Calculated properties

vdW-DF-cx run on TiO2-II [Pbcn] (remark: doubtful) finished: m_e* = 1.94 m₀; vs measured: TiO2 (anatase, I41/amd): electron mass 1 m_e (approximate)
PBEsol run on tetragonal KLaTi₂O₆ [P4/mmm], shear strain of +1.2% between the [100] and [001] directions finished: calculated band gap E_g = 1.82 eV
PBEsol run on RuFe2Pt [P4/mmm], +1.6% uniaxial strain along [110], other dimensions held finished: total magnetic moment per atom = 0.00 μ_B/atom
MACE-MPA-0 (machine-learned potential) run on HfTi7Si8 [Pm], +1% uniaxial strain along [010] finished: V/N = 15.1 Å³/atom
r2SCAN run on orthorhombic Hf [Ibam] finished: density ρ = 13.24 g/cm^3, average nearest-neighbour interatomic distance = 2.986 angstrom, lattice constant a = 5.454 angstrom, b-axis lattice constant = 8.161 angstrom, cell parameter along the c axis = 6.033 angstrom, closest interatomic contact involving hafnium = 2.972 angstrom; vs measured: Hf (P63/mmc): density 13.28 g/cm³ (298 K, from structural data)
PBEsol run on orthorhombic SiGeO₄ [Cmmm], -2.25% isotropic strain within the (001) plane finished: longest O bond length in the first coordination shell = 1.872 angstrom, ε_⊥ (normal to the (001) plane) = 1.409 %
PBEsol run on Mn2IrPd [C2/m] finished: V/N = 13.4 Å³/atom
r2SCAN run on orthorhombic Li₅PS₄Cl₂ [Amm2], +1.5% uniaxial strain parallel to [010] finished: reciprocal of the direction-averaged inverse hole effective mass = 1.517 m₀
r2SCAN run on cubic MgPb₃ [Pm3̄m] (remark: doubtful) finished: electronic DOS in a window of about ±0.2 eV centered on the Fermi energy = 0.303 states/eV per atom
GLLB-SC run on monoclinic SnO₂ [C2/c] finished: m_e* = 0.35 m₀; vs measured: SnO2 (P42/mnm): electron mass 0.3 m_e (density-of-states)
PBEsol0 run on monoclinic NaAu₇O₄ [C2/m] finished: calculated smallest valence-to-conduction band gap at the same k-point = 2.346 eV
AM05+SOC run on rock-salt LuS [Fm3̄m] finished: calculated band gap E_g = 0.00 eV
r2SCAN run on rhombohedral CaCr₄S₈ [R3̄m], spin polarisation off (remark: doubtful: it includes the strain energy of another functional's geometry) finished: E − E(FM start) = 1438 meV per Cr atom
PBE run on trigonal V₄TiCN₄ [P3m1] finished: V/N = 9.0 Å³/atom
LDA run on rhombohedral AuVO₂ [R3̄m], ferromagnetic order (remark: doubtful: it includes the strain energy of another functional's geometry) finished: E_form = -1.81 eV/atom
PBE run on CoSi [F-43m] finished: calculated band gap E_g = 0.00 eV
vdW-DF-cx run on CuPt-ordered InGaAs2 [R3m], +1.5% uniaxial strain along [0001] finished: V/N = 26.6 Å³/atom
PBE run on tetragonal BaPbTi₂O₆ [P4/mmm] (remark: doubtful) finished: reciprocal of the direction-averaged inverse hole effective mass = 1.504 m₀
PBE run on orthorhombic Hf₃Co₂Si₃ [Cmcm], +2% (001) biaxial strain, out-of-plane dimension fixed (remark: doubtful) finished: strain-induced change in total energy = 14.87 meV per atom
rev-vdW-DF2 run on hexagonal ZnPbS₂ [P6̄m2] finished: V/N = 27.8 Å³/atom
PBE run on β-NaFeO2-type MgSiN₂ finished: m_e* = 0.35 m₀
rev-vdW-DF2 run on orthorhombic InGaN₂ [Pmmn] (remark: doubtful: the gap is so narrow that the bands may be inverted) finished: reciprocal of the direction-averaged inverse hole effective mass = 0.111 m₀
PBEsol run on In2GeSiO7 [Cm], +1.6% biaxial strain in the (100) plane, other dimensions held finished: strain-induced change in total energy = 5.338 meV per atom, ⟨σ_∥⟩ (tension positive) = 4.629 GPa
MACE-MPA-0 (machine-learned potential) run on orthorhombic CoPt₂Ni [Pmm2] (remark: without LO-TO splitting) finished: maximum zone-center phonon frequency (no LO-TO splitting) = 216 cm^-1
r2SCAN+rVV10 run on monoclinic HfPtSe₄ [C2/m], in the TiPtSe₄ lattice finished: electronic DOS in a window of about ±0.2 eV centered on the Fermi energy = 0.072 states/eV per atom
PBEsol run on rhombohedral InAlPSb [R3m], at a pressure of 3 GPa (remark: doubtful: the gap is so narrow that the bands may be inverted) finished: m_e* = 0.07 m₀
revPBE run on orthorhombic MgGaAlO₄ [Imma] finished: calculated smallest valence-to-conduction band gap at the same k-point = 4.085 eV
SevenNet-0 (machine-learned potential) run on ZnCd3Se2Te2 [P3m1] finished: compression modulus = 40 GPa
GFN1-xTB (tight binding) run on W₂MoSe₆, two-dimensional structure finished: m_e* = 0.58 m₀
r2SCAN run on hexagonal LaYRh₆Al₄ [P6/mmm] (remark: doubtful) finished: electronic DOS in a window of about ±0.4 eV centered on the Fermi energy = 0.489 states/eV per atom
PBEsol run on monoclinic Cd₄S₂SeTe [Cm], -3% isotropic strain within the (001) plane finished: V/N = 26.9 Å³/atom
PBEsol run on wurtzite InP [P6₃mc], -2% isotropic strain within the (0001) plane finished: ε_⊥ (normal to the (0001) plane) = 1.171 %